[harmonic transition-state theory on r2SCAN+rVV10//rev-vdW-DF2] the reaction RuOF4* → RuF4* + O* on Ru(0001) precovered with 5.9 CH3 per nm², 1.02 nm² cell (remark: the same calculation in rev-vdW-DF2 missed its lab check on clean surfaces' barriers; any barrier to entering the layer is left out; may be too fast, as any rise to the separated fragments isn't counted): log₁₀ of the reaction probability per gas-surface collision at 300 °C, without blocking by the layer = 0.0
[harmonic transition-state theory on optB88-vdW//rev-vdW-DF2] HCOOH(a) → HCO(a) + OH(a) on oxygen-precovered molybdenum (110) at 6.2 O nm⁻², A = 1.12 nm² (remark: the same calculation in rev-vdW-DF2 missed its lab check on clean surfaces' barriers; the layer rearranges into a higher form than its reference, and a lower one may exist; any barrier to entering the layer is left out): log₁₀ of the reaction probability per gas-surface collision at 300 °C, without blocking by the layer = 0.0